gaseous ScI2⁻ (singlet, anion of: scandium diiodide) was studied in PBE0-D3(BJ)//ωB97X-D3(BJ), where its ΔE_elec(triplet − singlet) equals 0.06 eV. Within PBE0-D3(BJ)//ωB97X-D3(BJ), gaseous Pt(OH)⁻ (singlet, anion of: hydroxoplatinum) is found to have a ΔE_elec(triplet − singlet) of 0.41 eV.